antiparallel-stacked HfSe2 bilayer in the AbC AcB configuration, biaxial strain ε = -4%, site order: bottom to top, uppercase = anion
functional: rev-vdW-DF2
remark: not checked against measurements; rough, as the gap is nearly or fully closed
vacuum-aligned VBM (upper-side vacuum): -5.166 eV
conduction band edge with respect to the vacuum level above the slab: -5.298 eV

4-layer stack of H-MoTe2 in AbA BcB CbC AcA stacking, registry given bottom first, anions in caps
functional: rev-vdW-DF2
remark: not checked against measurements
vacuum-aligned VBM (upper-side vacuum): -4.940 eV
conduction band edge with respect to the vacuum level above the slab: -4.121 eV